hexafluorobutadiene adsorbed on Si(100)-(2×1), with one NH2 and one H on each dimer, and every NH2 on the same side of the row, coverage 0.85 per nm², reacted: C4H4N2F6 (with H4N2 from the surface, on Si)
functional: ωB97M-V//r²SCAN+rVV10
remark: not checked against measurements; other products may be lower
ΔE_ads, reactive, from the gas phase (exothermic < 0): -1.44 eV

Ta(NtBu)(NMe2)3 adsorbed on α-cristobalite SiO2(101) with 4.9 single silanols per nm², coverage 0.61 per nm², reacted: TaC10H29N4 (with H2 from the surface, on O)
functional: r²SCAN+rVV10
remark: this method missed its lab check; other products may be lower
ΔE_ads, reactive, from the gas phase (exothermic < 0): -2.77 eV